Calculated properties

formula  symmetry  system  method  calculated E_LUMO − E_HOMO [eV]
SiGe  Cm  -  GFN1-xTB (tight binding)  0.167
triclinic Sn5Si7  P1, No. 1  neutral Si-site vacancy (V_Si) (site 5 of 7), 24-atom supercell  LDA  0.000
trigonal Si3Ge5  P3m1, No. 156  Sb dopant on a Si site (Sb_Si) (site 1 of 3), 1 in every 12 substituted  PBE  0.000
SiSn  Imm2  Bi substituting for Sn (site 3 of 3), under -1.2% of biaxial strain in the (001) plane, 6.67% Bi  r2SCAN  0.000